{"formula": "Sb6STe8", "case": "neutral sulfur-on-antimony antisite defect (site 3 of 3) in a sheet, calculated in a cell of 30 atoms", "xc": "GGA-PBEsol", "remark": "doubtful", "electron work function [eV]": 5.11}
{"formula": "Sr2Sc2Bi2S", "sg": "I4/mmm", "case": "(100) slab, 7.3 Å thick layer", "xc": "r2SCAN meta-GGA", "electron work function [eV]": 3.01}
{"formula": "La5YIn6", "sg": "Immm", "case": "(001) slab, 8.2 Å thick layer", "xc": "WC", "electron work function [eV]": 2.62}
{"formula": "Sc3RhAu2", "sg": "P4/mmm", "case": "(110) slab, 9.3 Å thick layer", "xc": "HSE12s+SOC", "electron work function [eV]": 3.69}
{"formula": "VCr", "sg": "Fd-3m", "case": "(111) surface, 6.6 Å film", "xc": "DFT-LDA", "electron work function [eV]": 4.27}
{"formula": "TaNbIn", "sg": "I4mm", "case": "(100) slab, 6.9 Å thick layer", "xc": "r2SCAN meta-GGA", "electron work function [eV]": 3.55}
{"formula": "Sc3CoCu2", "sg": "P4/mmm", "case": "(110) slab, 8.9 Å thick layer", "xc": "GGA-PBEsol", "electron work function [eV]": 3.59}
{"formula": "Ta6Mo", "sg": "R-3", "case": "(10-10) slab, 10.5 Å thick layer", "xc": "r2SCAN+rVV10", "electron work function [eV]": 4.45}
{"formula": "HfTa4Nb5", "sg": "P4/mmm", "case": "(101) slab, 12.9 Å thick layer", "xc": "r2SCAN+SOC", "electron work function [eV]": 3.73}
{"formula": "Ba2Sr4Bi3O2", "sg": "I4/mmm", "case": "(101) slab, 9.9 Å thick layer", "xc": "r2SCAN meta-GGA", "electron work function [eV]": 2.81}
{"formula": "VPd2Cu", "sg": "P4/mmm", "case": "(110) slab, 9.6 Å thick layer", "xc": "GGA-PBEsol", "electron work function [eV]": 4.71}
{"formula": "CaYZn4", "sg": "Immm", "case": "(100) slab, 4.4 Å thick layer", "xc": "HSE06 hybrid DFT", "electron work function [eV]": 3.44}
{"formula": "NbRh2Al3", "sg": "P4/mmm", "case": "(110) slab, 6.2 Å thick layer", "xc": "HSE06 hybrid DFT", "electron work function [eV]": 4.45}
{"formula": "NbSn2S6", "sg": "P-31m", "case": "nanosheet, 2L", "xc": "r2SCAN meta-GGA", "remark": "doubtful: the cells may differ in a second way, such as a distortion that only some of them made, so their differences needn't come from the stated change", "electron work function [eV]": 6.01}
{"formula": "Rh8Al", "sg": "I4/mmm", "case": "(110) slab, 5.7 Å thick layer", "xc": "HSE06 hybrid DFT", "electron work function [eV]": 4.75}
{"formula": "NbGe2", "sg": "P6422", "case": "(0001) surface, 6.8 Å film", "xc": "r2SCAN meta-GGA", "electron work function [eV]": 4.32}
{"formula": "CoCu5Al4", "sg": "C2/m", "case": "(010) slab, 7.9 Å thick layer", "xc": "r2SCAN meta-GGA", "electron work function [eV]": 4.74}
{"formula": "LuZnSn2", "case": "(100) film, about 8 Å thick, with Sc for the outermost Lu", "xc": "DFT-LDA", "electron work function [eV]": 4.33}
{"formula": "YNbN2", "sg": "Pnma", "case": "(010) surface, 8.1 Å film", "xc": "HSE06 hybrid DFT", "electron work function [eV]": 3.35}
{"formula": "Ca3Mg2In2", "sg": "Immm", "case": "(001) slab, 10.5 Å thick layer", "xc": "r2SCAN meta-GGA", "electron work function [eV]": 2.46}
{"formula": "BaIr2As2", "sg": "I4/mmm", "case": "(101) surface, 15.4 Å film", "xc": "GGA-PBEsol", "electron work function [eV]": 3.90}
{"formula": "Cu3Si", "case": "(0001)-oriented film, thickness ≈ 8 Å, Ag substituted for the outermost Cu", "xc": "BLYP", "electron work function [eV]": 4.22}
{"formula": "W2Ga2Al7", "sg": "C2/m", "case": "(010) slab, 8.1 Å thick layer", "xc": "GGA-PBEsol", "electron work function [eV]": 4.06}
{"formula": "Pd5Au4Ag2", "sg": "P-1", "case": "(010) surface, 14.5 Å film", "xc": "GGA-PBEsol", "electron work function [eV]": 5.11}